Calculated properties

Compound; Case; Functional; Remark; Result
(101) surface of α-cristobalite SiO₂ with 4.9 Q³ silanols/nm²; band of the O-H stretch of OH bonded to Si (one mode per cell) at the reacting site after the step O-HfCl3* + NH3 → O-HfCl2(NH2)* + HCl (earlier: HfCl4 binds at O-H and loses Cl as HCl), in-plane cell area of 1.6 nm²; rev-vdW-DF2; "such values missed their lab check in r2SCAN+rVV10; the product may have lower forms"; vibrational frequency in the harmonic approximation 3680 cm-1
Si(100)-(2×1), with one NH2 and one H on each dimer, and every NH2 on the same side of the row; band of the symmetric C-H stretch of CH3 bonded to Si (3 modes per cell) at the reacting site after the step N-H* + SiMe3(NMe2) → N-SiMe3* + HNMe2, 1.2 nm² cell; DFT (PBEsol); the product may have lower forms; harmonic vibrational frequency (intensity-weighted average) 2937 cm-1